Calculated properties

When a periodic (111) heterostructure of alternating BaTiO3 and CaTiO3 perovskite layers (alternating layers 3 and 1 cation planes thick, mechanically free) is calculated with r2SCAN+rVV10 (remark: not checked against measurements), the E − 0.75 E(perovskite BaTiO3) − 0.25 E(perovskite CaTiO3) is 128.6 meV per formula unit.